With DFT-r2SCAN, we obtain for F8HgNa2Pd (space group #10) an energy above hull of 22 meV/atom, a cohesive energy of 3.22 eV/atom, a density of 4.82 g/cm³ and a formation energy with spin-orbit coupling of -2.073 eV/atom.